DFT results

clean GaAs(110) surface, neutral Mg atom on Ga's site, in-plane supercell area 1.35 nm²
functional: r2SCAN+rVV10
mean bond distance from Mg in the top atomic layer to neighbouring host atoms: 2.57 angstrom
average Mg–host bond length for Mg in the second atomic layer: 2.59 angstrom
bond length averaged over all bonds from a third-atomic-layer Mg atom to the host lattice: 2.55 angstrom
mean Mg-host bond length, fourth atomic layer: 2.53 angstrom
average Mg–host bond length for Mg in the sixth atomic layer: 2.54 angstrom